DFT results

At the ωB97M-V//PBE0-D3(BJ) level, the gas-phase reaction P(OEt)3 + NH3 → P(NH2)(OEt)2 + EtOH (remark: not checked against measurements; the barrier from the reactants' complex may be much higher) shows an enthalpy of activation at 298 K (one step, relative to separated reactants) of 205.9 kJ mol⁻¹, a one-step Gibbs activation energy at 298 K and 1 bar with respect to the free reactants of 254 kJ mol⁻¹, a one-step Gibbs activation energy at 500 K and 1 bar with respect to the free reactants of 287 kJ mol⁻¹ and a one-step Gibbs activation energy at 700 K and 1 bar with respect to the free reactants of 319 kJ mol⁻¹.
According to PBE0-D3(BJ)//ωB97X-D3(BJ), the gas-phase reaction Hf(CH3O)(MeCp)2(CH3) + Si(OH)(NH2)3 → Hf(OSi(NH2)3)(CH3O)(MeCp)2 + CH4 (second reactant: a molecular model of a silanol on nitride; surface modeled: silicon nitride) (remark: not checked against measurements) has an activation enthalpy ΔH‡ at 298 K for the singlet pathway from isolated reactants of 20.0 kJ mol⁻¹.
According to ωB97M-V//PBE0-D3(BJ), the gas-phase reaction TiCpEt3 → TiCpHEt2 + C2H4 (remark: not checked against measurements) has a one-step activation enthalpy at 298 K of 126.8 kJ mol⁻¹, a ΔG‡ (298 K, 1 bar), one step of 131 kJ mol⁻¹, a ΔG‡ (500 K, 1 bar), one step of 133 kJ mol⁻¹ and a ΔG‡ (700 K, 1 bar), one step of 135 kJ mol⁻¹.
According to ωB97M-V//PBE0-D3(BJ), the gas-phase reaction cyclo[C(CH2CH3)(SiI3)CHCHCHCH] → cyclo[C(CHCH3)CHCHCHCH] + SiHI3 (remark: this method missed its lab check on main-group barriers) has a ΔH‡(298 K), single step of 297.6 kJ mol⁻¹.
According to CCSD(T)//PBE0-D3(BJ), the gas-phase reaction MoBr4 + NH3 → MoBr3(NH2) + HBr (remark: not checked against measurements; the barrier from the reactants' complex may be much higher) has an enthalpy of activation at 298 K (one step, relative to separated reactants) of 62.9 kJ mol⁻¹.
According to ωB97M-V//ωB97X-D3(BJ), the gas-phase reaction Si(OCH3)3(CH2CH2CH3) + Si(OH)(NH2)3 → Si(NH2)3(OSi(OCH3)2(CH2CH2CH3)) + CH3OH (second reactant: a molecular model of a silanol on nitride; surface modeled: silicon nitride) (remark: not checked against measurements) has an activation enthalpy ΔH‡ at 298 K for the singlet pathway from isolated reactants of 68.4 kJ mol⁻¹.
According to ωB97M(2)//PBE0-D3(BJ), the gas-phase reaction Al(C2H5)Cl2 → AlHCl2 + C2H4 (remark: the same calculation in ωB97M-V missed its lab check on main-group barriers) has a ΔH‡(298 K), single step of 159.7 kJ mol⁻¹.
At the CCSD(T)//PBE0-D3(BJ) level, the gas-phase reaction AlH3 + H2S → AlH2(SH) + H2 (remark: not checked against measurements; the barrier from the reactants' complex may be much higher) shows an enthalpy of activation at 298 K (one step, relative to separated reactants) of 5.8 kJ mol⁻¹.
At the PBE0-D3(BJ) level, the gas-phase reaction Mo(OtBu)6 → Mo(OH)(OtBu)5 + Me2C=CH2 (remark: not checked against measurements) shows a one-step activation enthalpy at 298 K of 187.5 kJ mol⁻¹ and a one-step activation entropy at 298 K and 1 bar of 5 J/(mol K).
At the CCSD(T)//PBE0-D3(BJ) level, the gas-phase reaction Ge(NMe2)4 + H2S → Ge(NMe2)3(SH) + HNMe2 (remark: not checked against measurements; the barrier from the reactants' complex may be much higher) shows an enthalpy of activation at 298 K (one step, relative to separated reactants) of 63.3 kJ mol⁻¹.
According to r²SCAN-D4//PBE0-D3(BJ), the gas-phase reaction FeCp2 + H2O → FeCp(OH) + CpH (remark: not checked against measurements; the products need a change of spin; the barrier from the reactants' complex may be much higher) has an enthalpy of activation at 298 K (one step, relative to separated reactants) of 177.9 kJ mol⁻¹.
At the ωB97M-V//PBE0-D3(BJ) level, the gas-phase reaction ZrCl3(NMe2) → ZrHCl3 + MeN=CH2 (remark: not checked against measurements; the saddle lies below the separated products) shows a one-step activation enthalpy at 298 K of 182.8 kJ mol⁻¹, a ΔG‡ (298 K, 1 bar), one step of 185 kJ mol⁻¹, a ΔG‡ (500 K, 1 bar), one step of 185 kJ mol⁻¹ and a ΔG‡ (700 K, 1 bar), one step of 186 kJ mol⁻¹.
According to r²SCAN-D4//PBE0-D3(BJ), the gas-phase reaction CoCl2 + SiH4 → CoHCl + SiH3Cl (remark: not checked against measurements; the saddle lies below the separated products; oxidative addition wasn't searched) has an enthalpy of activation at 298 K (one step, relative to separated reactants) of 62.0 kJ mol⁻¹.
According to r²SCAN-D4//ωB97X-D3(BJ), the gas-phase silylation Ru(Me-amd)2(CO)2 + Si2H6 → Ru(Me-amd)(SiH3)(CO)2 + SiH3N(C(CH3)(NCH3))(CH3) (Me-amd: N,N'-dimethylacetamidinate) (remark: not checked against measurements) has an activation enthalpy ΔH‡ at 298 K for the singlet pathway from isolated reactants of 98.0 kJ mol⁻¹.
According to CCSD(T)//PBE0-D3(BJ), the gas-phase reaction IrF5 + SiH4 → IrHF4 + SiH3F (remark: not checked against measurements; the reactants first form a complex; oxidative addition wasn't searched) has an enthalpy of activation at 298 K (one step, relative to separated reactants) of -104.7 kJ mol⁻¹.
At the ωB97M-V//PBE0-D3(BJ) level, the gas-phase reaction RuCp(dmpd) + H2 → Ru(dmpd)H + CpH (dmpd: 2,4-dimethylpentadienyl) (remark: not checked against measurements; the saddle lies below the separated products; oxidative addition wasn't searched) shows an enthalpy of activation at 298 K (one step, relative to separated reactants) of 196.4 kJ mol⁻¹, a one-step Gibbs activation energy at 298 K and 1 bar with respect to the free reactants of 232 kJ mol⁻¹, a one-step Gibbs activation energy at 500 K and 1 bar with respect to the free reactants of 256 kJ mol⁻¹ and a one-step Gibbs activation energy at 700 K and 1 bar with respect to the free reactants of 281 kJ mol⁻¹.